{"formula": "Ti8C2N", "sg": "C2/m", "xc": "AM05", "density of states N(E) averaged over approximately E_F ± 0.4 eV [states/eV per atom]": 0.903}
{"formula": "B2 CoGa", "sg": "Pm-3m", "case": "Ca substituting for Ga, 25% Ca", "xc": "hybrid DFT (HSE06)", "density of states N(E) averaged over approximately E_F ± 0.4 eV [states/eV per atom]": 0.230}